First-principles data

Crystal, Symmetry, Theory, Total magnetic moment per atom [μB per atom]
hexagonal Co6NiPt, P-6m2, DFT-LDA, 1.33